Q: What does LAK on r2SCAN geometries give for AlN (P63mc) with As on 2.78% of the N sites (1.3×10²¹ cm⁻³) (periodic array of neutral dopants, at the undoped r2SCAN lattice, no spin-orbit coupling) (remark: not checked against measurements; the valence band edge is ill-defined)?
A: The computed mean energy of the impurity band in the gap (above the valence band edge) is 0.81 eV, the computed bottom of the impurity band in the gap (above the valence band edge) is 0.49 eV, the computed top of the impurity band in the gap (above the valence band edge) is 1.09 eV, the filling of the impurity band in the gap is 100 %, the share on As of the impurity band in the gap is 37 % and the share on As's neighbors of the impurity band in the gap is 15 %.

Q: What does r2SCAN on r2SCAN+rVV10 geometries give for the 2H polytype of MoTe2 (P63/mmc) with oxygen replacing 6.25% of the tellurium (1.6×10²¹ dopant atoms per cm³) (layered bulk, periodic dopants (q = 0), undoped r2SCAN+rVV10 cell, w/o SOC) (remark: not checked against measurements)?
A: The computed mean energy of the impurity band in the gap (above the valence band edge) is 0.53 eV, the computed bottom of the impurity band in the gap (above the valence band edge) is 0.22 eV, the computed top of the impurity band in the gap (above the valence band edge) is 0.70 eV, the filling of the impurity band in the gap is 0.0 %, the share on O of the impurity band in the gap is 0.0 % and the share on O's neighbors of the impurity band in the gap is 76 %.

Task: estimate the r2SCAN result for Si-substituted AlP (F-43m, P-site dopant fraction 6.25%, dopant concentration 1.5×10²¹ cm⁻³) (non-SOC calculation, ordered array of neutral impurities, host at its undoped r2SCAN lattice constants) (remark: not checked against measurements; its carriers are neither clearly free nor bound; the valence band edge is ill-defined).
Answer: computed mean energy of the impurity band in the gap (above the valence band edge) 0.19 eV, computed bottom of the impurity band in the gap (above the valence band edge) -0.05 eV, computed top of the impurity band in the gap (above the valence band edge) 0.40 eV, filling of the impurity band in the gap 59 %, share on Si of the impurity band in the gap 21 % and share on Si's neighbors of the impurity band in the gap 16 %